{"formula": "gaseous B", "case": "name: boron atom", "xc": "ωB97M-V//ωB97X-D3(BJ)", "remark": "not checked against measurements", "adiabatic IE [eV]": 8.25}
{"formula": "transition state for the protolysis reaction TiBr4 + CH3CH(CH3)OH → Ti(CH3CH(CH3)O)Br3 + HBr in the gas phase", "case": "singlet path", "xc": "ωB97X-D3(BJ)", "incipient H–Br bond distance [angstrom]": 1.60, "H–Br Mayer bond order (forming bond)": 0.64}
{"formula": "RhSi (rhodium monosilicide)", "sg": "P213, No. 198", "case": "Rh_Si-V_Si pair", "xc": "DFT-r2SCAN", "remark": "not checked against measurements", "activation volume for migration [Å^3]": 0.4, "Vineyard prefactor [THz]": 13, "magnitude of the unstable-mode frequency at the saddle point [THz]": 2.7}
{"formula": "pair of neutral C and Zr atoms in vacuum", "case": "lowest electronic state found", "xc": "scalar-relativistic r²SCAN", "splitting between the two lowest-energy electron configurations found (R = 0.5 Å) [eV]": 0.35, "splitting between the two lowest-energy electron configurations found (R = 0.6 Å) [eV]": 0.11, "splitting between the two lowest-energy electron configurations found (R = 0.7 Å) [eV]": 0.17, "splitting between the two lowest-energy electron configurations found (R = 0.8 Å) [eV]": 0.42, "splitting between the two lowest-energy electron configurations found (R = 0.9 Å) [eV]": 0.61, "splitting between the two lowest-energy electron configurations found (R = 1 Å) [eV]": 0.17}
{"formula": "indium zinc oxide (amorphous, 2 In per 1 Zn)", "case": "In atom (bonded to 6 O; 3.46 Å from the defect) at interstitial H (charge -1; as a hydroxyl; nearest metals Zn at 2.6 Å, In at 2.7 Å, In at 2.8 Å, Zn at 2.9 Å and In at 3.1 Å)", "xc": "HSE06 on r²SCAN geometries", "remark": "such values missed their lab check, which had only other elements; a learned potential made the glass; it may ionize in a larger cell; metals trap two of the electrons, and in HSE06 such forms are almost never as stable as charge +1", "¹¹⁵In C_Q [MHz]": 243}
{"formula": "the reaction NbH3Cp2* → NbH3(Cp)* + (Cp)* on Si-terminated NbSi2(10-12)", "xc": "harmonic transition-state theory on RPBE//rev-vdW-DF2", "200 °C forward rate constant, log10(k/s⁻¹)": 5.1, "300 °C forward rate constant, log10(k/s⁻¹)": 6.3, "400 °C forward rate constant, log10(k/s⁻¹)": 7.2, "log10 γ at 300 °C, γ = reaction probability per gas-surface collision": -10.3}
{"formula": "Ge dangling bond back-bonded to three Ge atoms near the SiO2/Ge(001) interface", "case": "0.7 Å into the Ge from interface 1, total charge 0, reaction: Ge• + H2O → Ge-OH + H", "xc": "LC-ωPBE", "remark": "one path at one site in one model; a route with other bond changes is lower; the released atom ends up bonded, not free; an end point may not be fully relaxed; more than one step, with one saddle converged; not checked against measurements", "transition-state energy relative to the isolated neutral dangling bond and gas-phase H2O [eV]": 2.04}
{"formula": "Ca4Ni4Ge3", "sg": "Cmcm", "case": "r2SCAN structure, axes a < b < c", "xc": "LAK", "vF (Fermi-surface average) [×10⁵ m/s]": 5.20}
{"formula": "gas-phase addition of NH3 to WO2Cl2 to form W(NH2O)(OH)Cl2", "xc": "ωB97X-D3(BJ)", "W partial charge in the first reactant (Hirshfeld scheme) [e]": 0.78, "H–N bond length (reacting bond, second reactant) [angstrom]": 1.01, "Mayer's bond order for the reacting hydrogen-nitrogen bond in the second-listed reactant": 1.00}
{"formula": "SiBrI2* → SiBrI* + I* on the Si/Ti-terminated C54-TiSi2(131) surface (lattice parameters a < b < c)", "xc": "optB88-vdW//rev-vdW-DF2", "remark": "the same calculation in rev-vdW-DF2 missed its lab check", "reaction barrier measured from the adsorbed reactant [eV]": 0.02}
{"formula": "Si0.5Ge0.5(100)-(2×1):H (one H per dimer atom)", "case": "etch step (*Ge)(*GeH)(*Si)SiH + H2O(g) → (*GeH)(*Si)SiH(OH) + *GeH (H2O breaking the Si-Ge back bond), at the Si that starts bonded to H at 1.49, Si at 2.36, Ge at 2.40 and Ge at 2.45 Å, whose 2.40 Å bond breaks, 1.22 nm² cell", "xc": "HSE06-D3(BJ)//r²SCAN+rVV10 with a ωB97M-V cluster correction", "remark": "r2SCAN+rVV10 missed its lab check on barriers; one random arrangement of the alloy", "activation energy from the adsorbed state [eV]": 1.54, "transition-state energy relative to the separated reactants [eV]": 1.29, "reverse activation barrier [eV]": 1.23, "effective barrier (largest energy rise from an earlier to a later state along the pathway) [eV]": 1.54}
{"formula": "RuSi", "sg": "Pm-3m", "case": "free-standing 1.02 nm thick (100) film, 7 atomic layers, both faces Si-terminated, 300 K, current along [010]", "xc": "PBEsol + non-self-consistent spin-orbit coupling on rescaled r²SCAN geometries", "remark": "not checked against measurements; functionals differ widely on its moments", "conductance per unit width in the ballistic limit [G₀/nm]": 11.3, "Sharvin conductance per unit cross section GSh/A [×10¹⁵ S/m²]": 0.859, "bulk-normalized ballistic conductance per area": 1.96, "electrical conductivity normalized to the bulk value for the same constant relaxation time": 0.885}
{"formula": "the gas-phase dissociative electron attachment e⁻ + InCl3 → InCl2⁻ + Cl", "xc": "PBE0-D3(BJ)//ωB97X-D3(BJ)", "remark": "not checked against measurements", "thermochemical threshold at 0 K [eV]": 0.38}
{"formula": "bare TiN(100)", "case": "reaction HfCp2Me2 → Hf(C5H5)Me2* + C5H5* (HfCp2Me2 = bis(cyclopentadienyl)dimethylhafnium), 1.16 nm² cell", "xc": "rev-vdW-DF2//r²SCAN+rVV10", "remark": "r2SCAN+rVV10 missed its lab check on barriers", "activation barrier from the adsorbed state [eV]": 1.30, "transition-state energy relative to the separated reactants [eV]": 0.50}
{"formula": "clean W(110) surface", "case": "reaction HfCl4 → HfCl3* + Cl* at a full inhibitor layer of CF3COOH (bound by CF3COOH → C2OF3* + O* + ½ H2; 3.4 per nm²), less one molecule per cell,, 1.48 nm² cell", "xc": "optB88-vdW//r²SCAN+rVV10", "remark": "not checked against measurements", "reaction energy with the products still adsorbed, referenced to the separated reactants [eV]": -1.85}
{"formula": "transition state for gas-phase ligand exchange between B(CH3)3 and Si2H6 to give BH(CH3)2 and CH3SiH2SiH3", "case": "singlet path", "xc": "ωB97X-D3(BJ)", "incipient Si–C bond distance [angstrom]": 2.12, "Si–C Mayer bond order (forming bond)": 0.56}
{"formula": "hydroxylated monoclinic HfO2(-111), with 2.3 terminal OH and 2.3 bridging OH per nm²", "case": "reaction O-H* + Ru(EtCp)2 → O-Ru(EtCp)* + EtCpH (first ligand exchange), 1.31 nm² cell", "xc": "rev-vdW-DF2//r²SCAN+rVV10", "remark": "r2SCAN+rVV10 missed its lab check on barriers; the reference surface relaxed to a lower form", "activation energy from the adsorbed state [eV]": 1.83, "transition-state energy relative to the separated reactants [eV]": 0.98, "reverse activation energy from the adsorbed products [eV]": 0.29, "overall activation energy, largest rise from any state to a later one, with desorption included [eV]": 2.72}
{"formula": "dissociative electron attachment to gas-phase AlBr yielding Br⁻ and Al", "xc": "B2GP-PLYP-D3(BJ)//ωB97X-D3(BJ)", "remark": "not checked against measurements", "thermochemical threshold at 0 K [eV]": 1.25}
{"formula": "Ti-doped polar orthorhombic ZrO2 (Pca2₁) with Ti on 6.25% of cation sites", "case": "clamped to the polar phase's (111) plane at -2% biaxial strain, in its own lowest orientation, one quasi-random Zr30Ti2O64 cell", "xc": "DFT-PBEsol", "remark": "not checked against measurements", "shortest pseudocubic lattice parameter [angstrom]": 5.001, "length of the middle pseudocubic axis [angstrom]": 5.014, "largest of the three pseudocubic cell lengths [angstrom]": 5.201}
{"formula": "CaAg2", "sg": "Imma, No. 74", "case": "r2SCAN structure, axes a < b < c", "xc": "r²SCAN + Boltzmann transport with a constant relaxation time", "remark": "this method missed its lab check on Hall coefficients for a constant mean free path", "ordinary Hall effect (OHE) coefficient in a weak a-axis magnetic field at 295 K (negative for electrons) [×10⁻¹⁰ m³/C]": -4.72, "normal Hall coefficient at 295 K (low field along b, negative for n-type conduction) [×10⁻¹⁰ m³/C]": -1.78, "low-field ordinary Hall coefficient RH at 295 K for B ∥ c [×10⁻¹⁰ m³/C]": -1.83, "ordinary Hall coefficient R0 in the weak-field limit at 295 K, averaged over directions (negative for electron-like carriers) [×10⁻¹⁰ m³/C]": -2.78}
{"formula": "In-Ga-Zn oxide (amorphous, 5:1:6 metal atomic ratio)", "case": "O atom (neighbours Zn at 2.03 Å (which has 4 O), In at 2.12 Å (6 O), Zn at 2.16 Å (5 O), In at 2.20 Å (5 O); H at 2.27 Å; 2.27 Å from the defect) at interstitial H (charge 0; as H on metal; nearest metals Zn at 1.8 Å, Zn at 1.9 Å, In at 2.1 Å, Zn at 2.1 Å and In at 3.2 Å)", "xc": "LAK on r²SCAN geometries", "remark": "a learned potential made the glass; the structure isn't a minimum in HSE06; this form is never the stable one in HSE06", "Ns↑ − Ns↓ in the atom's PAW sphere [electrons]": 0.004, "p contribution to the atom's net spin in its projector augmented-wave (PAW) sphere [electrons]": 0.116}
{"formula": "gas-phase reaction BiMeCl2 → BiCl2 + Me", "xc": "a collision-limit estimate on PBE0-D3(BJ)", "remark": "not checked against measurements", "upper limit of log10 k∞ (k∞ in s⁻¹) at 200 °C": -5.0, "upper limit of log10 k∞ (k∞ in s⁻¹) at 300 °C": -1.0, "upper limit of log10 k∞ (k∞ in s⁻¹) at 400 °C": 1.7}
{"formula": "α-cristobalite SiO2(101) surface with 4.9 single silanol groups per nm²", "case": "O atom (in C4H10AlO4; bonded to H and O) of the adsorbed product of the step O-AlMe(OiPr)* + O3 → O-AlMe(OCMe2-OOOH)* (earlier: AlMe2(OiPr) monomer binds at O-H and loses Me as CH4), coverage 0.61 per nm²", "xc": "PBEsol ΔSCF on r²SCAN+rVV10 geometries", "remark": "not checked against measurements; the product may have lower forms; less sure, as electrons probably drifted into a level that the hole pulls down", "BE(O 1s) − BE(O 1s, O bonded to O in O3 gas) [eV]": -2.69}
{"formula": "V_N near the Si3N4/Al0.25Ga0.75N interface on the polar faces of Al0.25Ga0.75N", "case": "3.4 Å into the amorphous Si3N4 from interface 1, the metal face, (0001), of Al0.25Ga0.75N against Si3N4, at a site bonded to 3 Si, Fermi level at the VBM of Al0.25Ga0.75N, against N2 molecules", "xc": "HISS", "remark": "one site in one model; not checked against measurements", "formation energy for a defect charge of +1 [eV]": 2.51}